| Crystal | System | Method | Remark | Lower bound on the uptake rate on Ru(0001) relative to that on SiO2 at 250 °C, as log10 | Upper limit of log10 of the uptake rate on Ru(0001) over that on SiO2 at 250 °C |
|---|---|---|---|---|---|
| clean Ru(0001) compared with amorphous SiO2 with an OH density of 4.1 nm⁻² | initial uptake of tricarbonyl(2,3-dimethylbutadiene)ruthenium after the inhibitor (dimethylamino)trimethylsilane (100 Pa; a layer with a one-molecule gap in each cell wherever it stays), precursor at 10 Pa | transition-state theory on rev-vdW-DF2//r²SCAN+rVV10 (no better than guessing on published processes) | this method missed its lab check on sticking probabilities; first steps on ideal surfaces, not a film's selectivity; one patch of a glass that a learned potential made; the limits are for a further step that takes 1 s or no time; the slab has a lower form; this approach missed its lab check on selectivity; uptake on Ru(0001) may be too high; uptake on SiO2 is rough | 24.0 | 26.3 |